Calculated properties

Calculations on an additional F atom in a-W₄N (in one simulation cell, at the highest saddle point of the most favorable long-range diffusion path, 2.03, 2.05 and 2.38 Å from neighboring W atoms, excluding zero-point energy) with RPBE on rescaled r²SCAN geometries (remark: not checked against measurements; for H in metallic glasses such barriers are mostly above the measured ones; a learned potential made the glass) yield an overall activation barrier per atom for permeation from F₂ in the gas phase of 0.61 eV. With r²SCAN, we obtain for an additional Ar atom in a-WSi₂ (averaged over supercells, no ZPE correction) (remark: not checked against measurements; a cell of the glass isn't fully settled; the settled glass's own saddles weren't calculated, which makes the barrier unsure; the chain of hops may not join up in DFT; for H in metallic glasses such barriers are mostly above the measured ones; a learned potential made the glass) an activation energy for argon permeation per atom, relative to the gas of 9.09 eV. With r²SCAN, we obtain for an additional O atom in a-Cu₅₀Zr₅₀ (in one cell, at the highest saddle of the easiest endless path, with nearby atoms Zr 2.04, Zr 2.05, Zr 2.06, Cu 2.07 Å away, without zero-point energy) (remark: not checked against measurements; for H in metallic glasses such barriers are mostly above the measured ones; a learned potential made the glass) an activation energy of permeability (per atom, from triplet-state O₂ gas) of -3.94 eV and a diffusivity activation energy (E_a) of 1.91 eV. Calculations on an extra C atom in amorphous W2C (mean over cells, without zero-point energy) with r²SCAN (remark: not checked against measurements; an unconverged hop may be higher; exchange with the host's own atoms wasn't searched, and may be easier; for H in metallic glasses such barriers are mostly above the measured ones; a learned potential made the glass) yield a solution energy plus diffusion barrier per atom, from diamond of 2.38 eV and a diffusivity activation energy (E_a) of 2.54 eV. With RPBE on rescaled r²SCAN geometries, we obtain for an additional Br atom in a-Ta₂N (in one cell, at the highest saddle of the easiest endless path, with nearby atoms Ta 2.42, Ta 2.43, Ta 2.56, N 2.66, Ta 2.67, N 2.72, N 2.73, Ta 2.76, Ta 2.95 Å away, without zero-point energy) (remark: not checked against measurements; an unconverged hop may be higher; for H in metallic glasses such barriers are mostly above the measured ones; a learned potential made the glass) an overall activation barrier per atom for permeation from Br₂ in the gas phase of 5.18 eV. Calculations on an extra F atom in amorphous WN (mean over cells, without zero-point energy) with r²SCAN (remark: not checked against measurements; a cell of the glass isn't fully settled; the settled glass's own saddles weren't calculated, which makes the barrier unsure; for H in metallic glasses such barriers are mostly above the measured ones; a learned potential made the glass) yield an overall activation barrier per atom for permeation from F₂ in the gas phase of -0.06 eV.